First-principles data

the Bethe-Salpeter equation for an X-ray absorption spectrum (on r²SCAN's bands) run on trifluorosulfonium tetrafluoroborate (space group I23), element: S finished: cross-section at the first peak of the S K edge by the Bethe-Salpeter equation = 1.48 Mb
the Bethe-Salpeter equation for an X-ray absorption spectrum (on r²SCAN's bands) run on cyclodecasulfur (elemental sulfur) finished: cross-section at the first peak of the S K edge by the Bethe-Salpeter equation = 0.67 Mb